PET-MAD-S 1.6 (machine-learned potential) run on LiAlI4 [I-4], -1.5% biaxial strain in the (100) plane finished: frequency of the lowest Γ-point optical mode (negative values denote imaginary frequencies) = 33.19 1/cm
r2SCAN run on Cu2AlGaSTe3 [P1] finished: CBM effective mass = 0.26 m₀
PBEsol run on SnGeSi [No. 156], biaxial ε_∥ = +1%, (0001) plane finished: DOS near E_F (about ±0.2 eV) = 0.047 states/eV per atom, elastic strain energy = 2.195 meV atom⁻¹, half-trace of the in-plane stress tensor (compression negative) = 1.359 GPa
PBEsol run on LuCuNO [No. 123] (remark: without LO-TO splitting) finished: highest Γ-point phonon frequency = 578 1/cm
PBEsol run on cesium silver bismuth chloride double perovskite [No. 225], biaxial ε_∥ = -1.6%, (001) plane finished: elastic strain energy = 2.791 meV atom⁻¹, half-trace of the in-plane stress tensor (compression negative) = -0.970 GPa
r2SCAN+D3(BJ) run on V₂MoTe₆ [No. 12], uniaxial strain ε = -2.25% along [010] finished: DOS near E_F (about ±0.2 eV) = 0.386 states/eV per atom, elastic strain energy = 4.586 meV atom⁻¹, longitudinal stress in uniaxial tension (+) or compression (−) = -2.483 GPa
PBEsol run on Ni₂CuAl [No. 123] finished: elastic stiffness c13 = 163.7 GPa, elastic stiffness c33 = 240.8 GPa, elastic stiffness c44 = 142.4 GPa, unscreened plasma energy averaged over polarisation directions = 3.895 eV, in-plane Drude plasma frequency = 3.358 eV, c-axis Drude plasma frequency = 4.793 eV
OFR2 run on MnCu₂Ga [No. 225] finished: net magnetization = 0.91 μB per atom
PBEsol run on MgScPtAu [F-43m], on the lattice of MgScPtCu finished: DOS near E_F (about ±0.2 eV) = 0.438 states/eV per atom, ⟨v_F⟩ = 8.788 10⁵ m/s, unscreened plasma energy averaged over polarisation directions = 7.141 eV, ⟨ρλ⟩ (orientational average) = 8.240 10⁻¹⁶ Ω m²
PBEsol run on ordered In₀.₅Al₀.₅Se [No. 12] (remark: without LO-TO splitting) finished: highest Γ-point phonon frequency = 434 1/cm
r2SCAN run on Au₂AlGaS₄ [No. 82] (remark: without LO-TO splitting) finished: highest Γ-point phonon frequency = 427 1/cm
EAM (force field) run on Ti₂MoNi [No. 123] finished: elastic stiffness c44 = 87.55 GPa, Poisson's ratio (Voigt–Reuss–Hill average) = 0.312, longitudinal wave velocity of the polycrystalline aggregate = 5.720 km s⁻¹, transverse wave speed c_T in a polycrystalline solid = 2.990 km s⁻¹, elastic-constant Debye temperature T_D = 399.5 K